* Ba8 Bi8 In8 O48 Pd1 Sr7(11-1) surface (space group P1): r²SCAN specific surface energy 1.14 J/m^2
* Al40 Bi1 O96 Sc23 (space group C222): HSE computed band gap with SOC 4.66 eV
* ordered Mg0.2Hg0.8Se (space group I-4m2): HSE06 with spin-orbit coupling minimum direct gap minus fundamental gap from HSE06 with spin-orbit coupling 0.00 eV, spin–orbit lowering of the HSE06 gap Eg 0.11 eV
* As24 N8 Nb1 Sn16 Zn15 (space group P1): r²SCAN computed E_gap 0.00 eV
* η-carbide Mo3Mn3C: r²SCAN compression modulus 182 GPa
* In1 Se3 Si1 (space group P-31m): HSE computed lowest direct bandgap 1.98 eV, computed band gap with SOC 1.46 eV
* Ag1 O3 Ta1 (space group R-3c): r²SCAN compression modulus 182 GPa
* Ca2TiWO6 (space group P21/c), (11-3) surface: r2SCAN+U+rVV10 specific surface energy 1.51 J/m^2
* HP-Bi2O3: HSE computed E_gap 2.58 eV; vs experimental value: Bi2O3 (phase not stated): band gap 2.8 eV (n-type electrode)
* Ge3 Ni1 Zr3(001) surface (space group C2/m): the study of adsorption in HSE06 (starting from r2SCAN's structures) O adsorption energy (HSE06) -1.099 eV
* Cu5 Sn2 Te7 (space group C2): r2SCAN+rVV10 elongation of the equilibrium crystal shape 1.03, flatness of the minimum-surface-energy crystal shape 1, largest {hkl} Wulff area fraction 24 %, Wulff-shape surface energy Σγ_hkl A_hkl/ΣA_hkl 0.53 J/m^2, E_form (5 nm NP) -0.044 eV per atom, sphericity of the equilibrium crystal shape 0.95
* B2 La3 Ni13(0001) surface (space group P6/mmm): RPBE RPBE adsorption energy of H -0.68 eV, RPBE adsorption energy of O -0.98 eV, ΔE_H* − ΔE_O* (RPBE) 0.31 eV